Simulation summary

LiCu$_{3}$ (P6$_{3}$/mmc); DFT (r2SCAN); bulk modulus K: 107 GPa